Within r2SCAN+rVV10//rev-vdW-DF2, the reaction TiI4(g) + 6 SiH4(g) → TiSi2(s) + 4 SiH3I(g) + 6 H2(g) (remark: this method missed its lab check, putting depositions too far uphill) is found to have an electronic reaction energy of -0.04 eV, a reaction free energy with each gas at 1 bar (200 °C) of -1.77 eV, a reaction free energy with each gas at 1 bar (300 °C) of -2.10 eV and a reaction free energy with each gas at 1 bar (400 °C) of -2.44 eV. the reaction 3 Hf(N(CH3)2)3Cp(g) + 3 N2H4(g) → Hf3N4(s) + 3 CpH(g) + 9/2 C2H4(g) + 9 HCN(g) + 15 H2(g) + 2 NH3(g) was studied in r2SCAN+rVV10//rev-vdW-DF2 (remark: this method missed its lab check, putting depositions too far uphill), where its electronic reaction energy equals 17.88 eV, its reaction free energy with each gas at 1 bar (200 °C) equals -4.59 eV, its reaction free energy with each gas at 1 bar (300 °C) equals -8.35 eV and its reaction free energy with each gas at 1 bar (400 °C) equals -12.13 eV. Within optB88-vdW//rev-vdW-DF2, the reaction [CuI]3(g) → 3 CuI(s) (remark: this method missed its lab check, putting depositions too far uphill) is found to have an electronic reaction energy of -1.81 eV, a reaction free energy with each gas at 1 bar (200 °C) of -0.91 eV, a reaction free energy with each gas at 1 bar (300 °C) of -0.73 eV and a reaction free energy with each gas at 1 bar (400 °C) of -0.56 eV. the reaction Ru(Me-amd)2(CO)2(g) + 6 AlH3(N(CH3)3)(g) → RuAl6(s) + 6 N(CH3)3(g) + 4 HCN(g) + 2 CO(g) + 8 H2(g) + 4 CH4(g) (Me-amd: N,N'-dimethylacetamidinate) was studied in rev-vdW-DF2 (remark: this method missed its lab check, putting depositions too far uphill), where its electronic reaction energy equals 3.10 eV, its reaction free energy with each gas at 1 bar (200 °C) equals -8.55 eV, its reaction free energy with each gas at 1 bar (300 °C) equals -10.77 eV and its reaction free energy with each gas at 1 bar (400 °C) equals -12.99 eV. Within rev-vdW-DF2, the reaction NiCp(NO)(g) + 2 SiH3CH3(g) → NiSi2(s) + 3/4 CpH(g) + 5/8 C2H2(g) + HCN(g) + CO(g) + 41/8 H2(g) (remark: this method missed its lab check, putting depositions too far uphill) is found to have an electronic reaction energy of 2.16 eV, a reaction free energy with each gas at 1 bar (200 °C) of -1.76 eV, a reaction free energy with each gas at 1 bar (300 °C) of -2.43 eV and a reaction free energy with each gas at 1 bar (400 °C) of -3.12 eV. Within r2SCAN+rVV10//rev-vdW-DF2, the reaction Sc(N(CH3)2)3(g) + 3 SiH2I2(g) → ScSi(s) + 2 SiHI3(g) + 3 CH3NCH2(g) + 7/2 H2(g) (remark: this method missed its lab check, putting depositions too far uphill) is found to have an electronic reaction energy of 2.99 eV, a reaction free energy with each gas at 1 bar (200 °C) of -0.19 eV, a reaction free energy with each gas at 1 bar (300 °C) of -0.74 eV and a reaction free energy with each gas at 1 bar (400 °C) of -1.31 eV. the reaction 1.362 W(s) + CH3OH(g) → 0.02128 W17O47(s) + WC(s) + 2 H2(g) was studied in rev-vdW-DF2 (remark: not checked against measurements), where its electronic reaction energy equals -1.29 eV, its reaction free energy with each gas at 1 bar (200 °C) equals -1.99 eV, its reaction free energy with each gas at 1 bar (300 °C) equals -2.04 eV and its reaction free energy with each gas at 1 bar (400 °C) equals -2.11 eV. the reaction Ru(chd)(CO)3(g) + Al(C2H5)3(g) → RuAl(s) + chd(g) + 3 C2H4(g) + 3 CO(g) + 3/2 H2(g) (chd: 1,3-cyclohexadiene) was studied in rev-vdW-DF2 (remark: this method missed its lab check, putting depositions too far uphill), where its electronic reaction energy equals 4.19 eV, its reaction free energy with each gas at 1 bar (200 °C) equals -0.64 eV, its reaction free energy with each gas at 1 bar (300 °C) equals -1.52 eV and its reaction free energy with each gas at 1 bar (400 °C) equals -2.38 eV. the reaction Mo(PhMe)2(g) + 3 H2(g) → Mo(s) + PhMe(g) + 7/2 C2H4(g) was studied in RPBE//rev-vdW-DF2 (remark: this method missed its lab check, putting depositions too far uphill), where its electronic reaction energy equals -1.04 eV, its reaction free energy with each gas at 1 bar (200 °C) equals -1.79 eV, its reaction free energy with each gas at 1 bar (300 °C) equals -2.02 eV and its reaction free energy with each gas at 1 bar (400 °C) equals -2.23 eV. the reaction MoBr4(g) + 3 SiH4(g) → MoSi2(s) + SiBr4(g) + 6 H2(g) was studied in RPBE//rev-vdW-DF2 (remark: this method missed its lab check, putting depositions too far uphill), where its electronic reaction energy equals -2.99 eV, its reaction free energy with each gas at 1 bar (200 °C) equals -4.31 eV, its reaction free energy with each gas at 1 bar (300 °C) equals -4.55 eV and its reaction free energy with each gas at 1 bar (400 °C) equals -4.80 eV. the reaction Cu(P(CH3)3)(acac)(g) + 1/2 [Al(N(CH3)2)3]2(g) → Cu(s) + Al(N(CH3)2)2(acac)(g) + P(CH3)3(g) + CH3NCH2(g) + 1/2 H2(g) (acac: acetylacetonate) was studied in RPBE//rev-vdW-DF2 (remark: this method missed its lab check, putting depositions too far uphill), where its electronic reaction energy equals -0.23 eV, its reaction free energy with each gas at 1 bar (200 °C) equals -1.93 eV, its reaction free energy with each gas at 1 bar (300 °C) equals -2.23 eV and its reaction free energy with each gas at 1 bar (400 °C) equals -2.53 eV. Within r2SCAN+rVV10//rev-vdW-DF2, the reaction Ru(CH2CHCHCH2)(PhEt)(g) + 26/3 O3(g) → Ru(s) + 12 CO2(g) + 6 H2(g) + 2 H2O(g) (PhEt: ethylbenzene) (remark: this method missed its lab check, putting depositions too far uphill) is found to have an electronic reaction energy of -66.94 eV, a reaction free energy with each gas at 1 bar (200 °C) of -73.94 eV, a reaction free energy with each gas at 1 bar (300 °C) of -75.26 eV and a reaction free energy with each gas at 1 bar (400 °C) of -76.58 eV. the reaction Ti(C6H6)2(g) + 1/3 Si3H8(g) → TiSi(s) + 2 C6H6(g) + 4/3 H2(g) was studied in r2SCAN+rVV10//rev-vdW-DF2 (remark: this method missed its lab check, putting depositions too far uphill), where its electronic reaction energy equals -1.67 eV, its reaction free energy with each gas at 1 bar (200 °C) equals -2.77 eV, its reaction free energy with each gas at 1 bar (300 °C) equals -2.99 eV and its reaction free energy with each gas at 1 bar (400 °C) equals -3.22 eV. the reaction 1/2 [NiCl2]2(g) + 1/3 B2H6(g) → Ni(s) + 2/3 BCl3(g) + H2(g) was studied in RPBE//rev-vdW-DF2 (remark: this method missed its lab check, putting depositions too far uphill), where its electronic reaction energy equals -1.41 eV, its reaction free energy with each gas at 1 bar (200 °C) equals -1.79 eV, its reaction free energy with each gas at 1 bar (300 °C) equals -1.85 eV and its reaction free energy with each gas at 1 bar (400 °C) equals -1.90 eV. the reaction Hf(N(CH3)2)4(g) + SiH4(g) → HfSi(s) + 4 CH3NCH2(g) + 4 H2(g) was studied in RPBE//rev-vdW-DF2 (remark: this method missed its lab check, putting depositions too far uphill), where its electronic reaction energy equals 4.18 eV, its reaction free energy with each gas at 1 bar (200 °C) equals -0.33 eV, its reaction free energy with each gas at 1 bar (300 °C) equals -1.11 eV and its reaction free energy with each gas at 1 bar (400 °C) equals -1.91 eV. the reaction Co(iPr-dad)2(g) + 2 SiH3Cl(g) → CoSi2(s) + 2 iPr-dad(g) + 2 H2(g) + 2 HCl(g) (iPr-dad: 1,4-diisopropyl-1,4-diazabutadiene) was studied in r2SCAN+rVV10//rev-vdW-DF2 (remark: this method missed its lab check, putting depositions too far uphill), where its electronic reaction energy equals 0.90 eV, its reaction free energy with each gas at 1 bar (200 °C) equals -1.16 eV, its reaction free energy with each gas at 1 bar (300 °C) equals -1.56 eV and its reaction free energy with each gas at 1 bar (400 °C) equals -1.96 eV.